Compound; System; Functional; Remark; Result
thermal ALD cycle MoCl5 / purge / H2 / purge for Mo on Mo(111); doses: 10 Pa for 2 s then 100 Pa for 10 s, with 5 s purges; a mean-field microkinetic model on rev-vdW-DF2 (worse than guessing on published processes); "this model missed its lab check; no growth of Mo; that may be false, as this functional puts deposition too far uphill"; net Mo growth per cycle at 100 °C -0.051 atoms/nm²
thermal MoSi2 ALD on the Si termination of hexagonal MoSi2(10-11) with MoF6 in the first half-cycle and SiH4 in the second; doses: 10 Pa for 2 s then 100 Pa for 10 s, with 5 s purges; a mean-field microkinetic model on r²SCAN+rVV10//rev-vdW-DF2 (worse than guessing on published processes); "this model missed its lab check; some by-products' volatility is assumed; saturation is unsure, as dense layers rebuild the surface; no growth of MoSi2; that may be false, as this functional puts deposition too far uphill"; "net Mo growth per cycle at 100 °C 0.11 atoms/nm²; net Si growth per cycle at 100 °C 0.043 atoms/nm²"
thermal ALD of Mo3Si on Si-terminated Mo3Si(110) using MoF5, SiCl4 and H2 in sequence; doses: 10 Pa for 2 s then 100 Pa for 10 s then 100 Pa for 10 s, with 5 s purges; a mean-field microkinetic model on optB88-vdW//rev-vdW-DF2 (worse than guessing on published processes); "this model missed its lab check; growth from the precursor alone may be false; saturation is unsure, as dense layers rebuild the surface; no growth of Mo3Si; that may be false, as this functional puts deposition too far uphill; not yet steady"; "net Mo growth per cycle at 100 °C 0.084 atoms/nm²; net Si growth per cycle at 100 °C -0.0065 atoms/nm²"